hydroxylated (101) face of α-cristobalite SiO2 with 4.9 OH nm⁻² present as single silanols, band of the bend of OH bonded to Si (mixed with the Si-O stretch of OH bonded to Si; motion of the slab's own bonds; the 3rd highest in wavenumber of 3 such; one mode per cell) at the reacting site after the step Ta-O-H* + HfCl4 → Ta-O-HfCl3* + HCl (earlier: TaCl5 binds at O-H and loses Cl as HCl, then H2O replaces the grafted group's Cl with OH, releasing HCl (four times)), 1.6 nm² cell
functional: PBEsol
remark: not checked against measurements; the product may have lower forms; rough, from few k-points
absolute IR intensity A per cell (E ∥ surface, both directions summed): 17 km/mol